{"compound": "TiCu2Al", "space_group": "P63/mmc", "system": "under biaxial strain of -0.75% in the (0001) plane", "method": "PET-OMat-S (machine-learned potential)", "energy relative to the unstrained cell [meV/atom]": 1.457, "mean in-plane stress, positive in tension [GPa]": -2.228}
{"compound": "Cu3Ag2Sn", "space_group": "Amm2", "system": "+1.2% [100] uniaxial strain", "method": "PET-OMat-S (machine-learned potential)", "energy relative to the unstrained cell [meV/atom]": 0.237, "uniaxial stress, positive in tension [GPa]": 0.417}
{"compound": "In5GaAs3Sb3", "space_group": "Pmm2", "system": "under biaxial strain of +1.5% in the (100) plane", "method": "PET-OMat-S (machine-learned potential)", "energy relative to the unstrained cell [meV/atom]": 3.682, "mean in-plane stress, positive in tension [GPa]": 1.217}
{"compound": "CuSbAs2", "space_group": "I-42d", "system": "under biaxial strain of +3% in the (001) plane", "method": "SevenNet-0 (machine-learned potential)", "energy relative to the unstrained cell [meV/atom]": 1.853, "mean in-plane stress, positive in tension [GPa]": 0.356}
{"compound": "Nb2Sn3Ge", "space_group": "Fdd2", "system": "+2.4% strain along [001], no Poisson relaxation", "method": "PET-MAD-S 1.6 (machine-learned potential)", "energy relative to the unstrained cell [meV/atom]": 5.535, "uniaxial stress, positive in tension [GPa]": 3.577}
{"compound": "AgBC4PN3", "space_group": "R3m", "system": "-1.2% [11-20] uniaxial strain", "method": "r²SCAN", "energy relative to the unstrained cell [meV/atom]": 0.119, "uniaxial stress, positive in tension [GPa]": -0.110}
{"compound": "V5Ru4Co", "space_group": "P4/mmm", "system": "under biaxial strain of -2.25% in the (001) plane", "method": "r²SCAN", "remark": "doubtful", "energy relative to the unstrained cell [meV/atom]": 14.35}
{"compound": "hexagonal-diamond Ge", "space_group": "P63/mmc", "system": "+1.5% biaxial strain in the (11-20) plane", "method": "Tersoff (force field)", "energy relative to the unstrained cell [meV/atom]": 5.409, "mean in-plane stress, positive in tension [GPa]": 2.483}
{"compound": "anti-CdI2-type Ti2O", "space_group": "P-3m1", "system": "-3% uniaxial strain along [1-100], other dimensions held", "method": "CHGNet 0.3.0 (machine-learned potential)", "energy relative to the unstrained cell [meV/atom]": 5.084, "uniaxial stress, positive in tension [GPa]": -3.898}
{"compound": "MoPd8", "space_group": "I4/mmm", "system": "under biaxial strain of -0.75% in the (001) plane", "method": "r²SCAN", "energy relative to the unstrained cell [meV/atom]": 0.984, "mean in-plane stress, positive in tension [GPa]": -1.592}
{"compound": "Ba3Mg2Cu2Bi4", "space_group": "P-3m1", "system": "under biaxial strain of +2% in the (0001) plane", "method": "SevenNet-l3i5+D3(BJ) (machine-learned potential)", "energy relative to the unstrained cell [meV/atom]": 5.668, "mean in-plane stress, positive in tension [GPa]": 1.414}
{"compound": "Co2B", "space_group": "I4/mcm", "system": "-1.2% biaxial strain in the (001) plane", "method": "LDA", "energy relative to the unstrained cell [meV/atom]": 3.850, "mean in-plane stress, positive in tension [GPa]": -6.616}
{"compound": "TaAsP", "space_group": "P2/c", "system": "+0.8% [010] uniaxial strain", "method": "r²SCAN", "energy relative to the unstrained cell [meV/atom]": 0.754, "uniaxial stress, positive in tension [GPa]": 1.864}
{"compound": "BN", "space_group": "F-43m", "system": "-2% biaxial strain in the (111) plane", "method": "GFN1-xTB (tight binding)", "energy relative to the unstrained cell [meV/atom]": 16.19, "mean in-plane stress, positive in tension [GPa]": -22.95}
{"compound": "Al4SiO8", "space_group": "C2/m", "system": "-3.6% biaxial strain in the (001) plane, other dimensions held", "method": "rigid-ion Morse (force field)", "energy relative to the unstrained cell [meV/atom]": 36.33, "mean in-plane stress, positive in tension [GPa]": -18.04}
{"compound": "WPd8", "space_group": "I4/mmm", "system": "sheared by +2.4% between the [100] and [001] axes", "method": "GFN1-xTB (tight binding)", "energy relative to the unstrained cell [meV/atom]": 1.633, "shear stress [GPa]": 1.388}
{"compound": "Sr2AlNbO6", "space_group": "Fm-3m", "system": "+1.5% biaxial strain in the (001) plane", "method": "PET-OMat-S (machine-learned potential)", "energy relative to the unstrained cell [meV/atom]": 4.933, "mean in-plane stress, positive in tension [GPa]": 4.199}
{"compound": "K2NiF4-type calcium orthogermanate", "space_group": "I4/mmm", "system": "+1.5% [110] uniaxial strain", "method": "PBEsol", "energy relative to the unstrained cell [meV/atom]": 1.663, "uniaxial stress, positive in tension [GPa]": 3.035}
{"compound": "Ag2ZnSnS3Te", "space_group": "Cm", "system": "sheared by +1.5% between the [100] and [010] axes", "method": "r²SCAN", "energy relative to the unstrained cell [meV/atom]": 0.147, "shear stress [GPa]": 0.125}
{"compound": "In4GaP4Bi", "space_group": "R3m", "system": "-3% equibiaxial strain in (0001), other strain components zero", "method": "GFN1-xTB (tight binding)", "energy relative to the unstrained cell [meV/atom]": 22.51, "mean in-plane stress, positive in tension [GPa]": -4.585}
{"compound": "Mo3PtS7Te", "space_group": "Pm", "system": "+2.4% [100] uniaxial strain", "method": "r2SCAN+D3(BJ)", "energy relative to the unstrained cell [meV/atom]": 5.164, "uniaxial stress, positive in tension [GPa]": 3.509}
{"compound": "SrNiO3 (strontium nickelate)", "space_group": "P63mc", "system": "-2.25% equibiaxial strain in (11-20), other strain components zero", "method": "PBEsol", "energy relative to the unstrained cell [meV/atom]": 9.225, "mean in-plane stress, positive in tension [GPa]": -4.789}
{"compound": "MgPbSnTe3", "space_group": "P3m1", "system": "+3% strain along [0001], no Poisson relaxation", "method": "PET-OMat-S (machine-learned potential)", "energy relative to the unstrained cell [meV/atom]": 5.081, "uniaxial stress, positive in tension [GPa]": 1.662}
{"compound": "Mn2Ge", "space_group": "P63/mmc", "system": "+2.25% equibiaxial strain in (0001), other strain components zero", "method": "CHGNet 0.3.0 (machine-learned potential)", "energy relative to the unstrained cell [meV/atom]": 10.84, "mean in-plane stress, positive in tension [GPa]": 5.870}